Computed values

amorphous mixed oxide of indium, gallium and zinc in the atomic proportions 4:1:1, H atom (neighbours Zn at 1.73 Å (which has 3 O), In at 1.92 Å (5 O); nearest O at 2.58 and 2.60 Å) at interstitial H (charge -1; as H on metal; nearest metals Zn at 1.7 Å, In at 1.9 Å, In at 3.1 Å, Zn at 3.2 Å and In at 3.2 Å) by LAK on r2SCAN geometries (remark: such values missed their lab check, which had only other elements; a learned potential made the glass; usually not the lowest form at this charge) -> quadrupole coupling C_Q of ²H 0.052 MHz, field-gradient asymmetry η 0.34
amorphous mixed oxide of indium, gallium and zinc in the atomic proportions 2:3:1, H atom (neighbours Ga at 1.56 Å (which has 3 O), In at 2.34 Å (4 O); nearest O at 2.69 and 2.75 Å; H at 2.15 Å) at an O vacancy holding two H (charge 0; as two H on metals; the missing O was bonded to 1 In and 2 Ga; nearest metals Ga at 2.0 Å, In at 2.1 Å, Ga at 2.5 Å, In at 3.0 Å and Ga at 3.4 Å) by LAK on r2SCAN geometries (remark: such values missed their lab check, which had only other elements; a learned potential made the glass) -> quadrupole coupling C_Q of ²H 0.082 MHz, field-gradient asymmetry η 0.12
amorphous mixed oxide of indium, gallium and zinc in the atomic proportions 1:3:6, H atom (neighbours Zn at 1.64 Å (which has 3 O), Zn at 1.68 Å (3 O); nearest O at 2.86 and 2.88 Å) at an O vacancy holding two H (charge +2; as one H on metal and a hydroxyl; the missing O was bonded to 4 Zn; nearest metals Zn at 1.8 Å, Zn at 2.1 Å, Zn at 2.7 Å, Zn at 2.9 Å and Ga at 3.5 Å) by HSE06 on r2SCAN geometries (remark: such values missed their lab check, which had only other elements; a learned potential made the glass) -> quadrupole coupling C_Q of ²H 0.067 MHz, field-gradient asymmetry η 0.44
amorphous In-Ga oxide (In:Ga = 1:5), H atom (neighbours Ga at 1.62 Å (which has 3 O), In at 2.19 Å (5 O); nearest O at 2.57 and 2.75 Å) at an O vacancy holding one H (charge +1; as H on metal; the missing O was bonded to 1 In and 2 Ga; nearest metals Ga at 1.9 Å, Ga at 2.1 Å, In at 2.2 Å, Ga at 3.6 Å and Ga at 3.6 Å) by HSE06 on r2SCAN geometries (remark: such values missed their lab check, which had only other elements; a learned potential made the glass) -> quadrupole coupling C_Q of ²H 0.068 MHz, field-gradient asymmetry η 0.24
amorphous mixed oxide of indium, gallium and zinc in the atomic proportions 1:3:2, H atom (neighbours Ga at 1.53 Å (which has 3 O); nearest O at 2.35 and 2.58 Å) at an O vacancy holding one H (charge -1; as H on metal; the missing O was bonded to 2 Ga and 1 Zn; nearest metals Ga at 1.6 Å, Zn at 1.7 Å, Ga at 1.9 Å, Ga at 2.9 Å and Zn at 3.4 Å) by LAK on r2SCAN geometries (remark: such values missed their lab check, which had only other elements; a learned potential made the glass; it may ionize in a larger cell; metals trap two of the electrons, and in HSE06 such forms are almost never as stable as charge +1) -> quadrupole coupling C_Q of ²H 0.084 MHz, field-gradient asymmetry η 0.08
amorphous In-Zn-O with In:Zn = 1:2, H atom (neighbours Zn at 1.63 Å (which has 3 O), Zn at 1.65 Å (3 O); nearest O at 2.82 and 2.85 Å) at an O vacancy holding one H (charge +1; as H on metal; the missing O was bonded to 3 Zn; nearest metals Zn at 1.7 Å, Zn at 1.8 Å, Zn at 2.7 Å, Zn at 2.9 Å and Zn at 3.2 Å) by HSE06 on r2SCAN geometries (remark: such values missed their lab check, which had only other elements; a learned potential made the glass) -> quadrupole coupling C_Q of ²H 0.059 MHz, field-gradient asymmetry η 0.78
amorphous InGaZnO4 (a-InGaZnO4), H atom (neighbours Ga at 1.62 Å (which has 5 O), In at 1.81 Å (4 O); nearest O at 2.25 and 2.32 Å) at an O vacancy with one H 3.5 Å away (charge -1; as H on metal; the missing O was bonded to 3 In and 1 Ga; the metals nearest to the vacant site are In at 1.6 Å, In at 1.8 Å, In at 2.2 Å, Zn at 3.5 Å and Ga at 3.6 Å) by HSE06 on r2SCAN geometries (remark: such values missed their lab check, which had only other elements; a learned potential made the glass; metals trap two of the electrons, and in HSE06 such forms are almost never as stable as charge +1) -> quadrupole coupling C_Q of ²H 0.105 MHz, field-gradient asymmetry η 0.14
amorphous In-Zn-O with In:Zn = 5:1, H atom (neighbours Zn at 1.69 Å (which has 3 O), In at 1.98 Å (5 O); nearest O at 2.57 and 2.60 Å) at interstitial H (charge -1; as H on metal; nearest metals Zn at 1.7 Å, In at 2.0 Å, Zn at 2.5 Å, Zn at 3.2 Å and In at 3.3 Å) by DFT (r2SCAN) (remark: such values missed their lab check, which had only other elements; a learned potential made the glass; usually not the lowest form at this charge) -> quadrupole coupling C_Q of ²H 0.036 MHz, field-gradient asymmetry η 0.84
amorphous mixed oxide of indium, gallium and zinc in the atomic proportions 5:1:3, H atom (neighbours Zn at 1.70 Å (which has 3 O), In at 1.94 Å (6 O); nearest O at 2.61 and 2.73 Å) at an O vacancy holding one H (charge +1; as H on metal; the missing O was bonded to 2 In and 2 Zn; nearest metals In at 1.9 Å, Zn at 2.0 Å, Zn at 2.4 Å, In at 2.6 Å and Ga at 3.5 Å) by DFT (r2SCAN) (remark: such values missed their lab check, which had only other elements; a learned potential made the glass) -> quadrupole coupling C_Q of ²H 0.063 MHz, field-gradient asymmetry η 0.10
amorphous Ga-Zn-O with Ga:Zn = 2:1, H atom (neighbours Ga at 1.54 Å (which has 3 O); nearest O at 2.46 and 2.59 Å) at interstitial H (charge -1; as H on metal; nearest metals Ga at 1.5 Å, Ga at 2.6 Å, Ga at 2.8 Å, Ga at 3.1 Å and Zn at 3.1 Å) by LAK on r2SCAN geometries (remark: such values missed their lab check, which had only other elements; a learned potential made the glass; usually not the lowest form at this charge; includes a lasting rearrangement of the glass) -> quadrupole coupling C_Q of ²H 0.086 MHz, field-gradient asymmetry η 0.08
amorphous mixed oxide of indium, gallium and zinc in the atomic proportions 10:1:1, H atom (of a hydroxyl; nearest O at 0.968 and 2.60 Å; its O has In at 2.15 Å (which has 5 O), In at 2.16 Å (5 O), In at 2.33 Å (6 O)) at interstitial H (charge +1; as a hydroxyl; nearest metals In at 2.7 Å, In at 2.7 Å, In at 2.9 Å, Zn at 3.1 Å and In at 3.1 Å) by DFT (r2SCAN) (remark: such values missed their lab check, which had only other elements; a learned potential made the glass) -> quadrupole coupling C_Q of ²H 0.293 MHz, field-gradient asymmetry η 0.04
amorphous Ga-Zn oxide (Ga:Zn = 5:1), H atom (of a hydroxyl; nearest O at 0.997 and 1.57 Å; its O has Ga at 1.88 Å (which has 4 O), Ga at 1.91 Å (5 O)) at interstitial H (charge +1; as a hydroxyl; nearest metals Ga at 2.5 Å, Ga at 2.6 Å, Ga at 2.6 Å, Ga at 2.7 Å and Ga at 3.3 Å) by LAK on r2SCAN geometries (remark: such values missed their lab check, which had only other elements; a learned potential made the glass; includes a lasting rearrangement of the glass) -> quadrupole coupling C_Q of ²H 0.193 MHz, field-gradient asymmetry η 0.05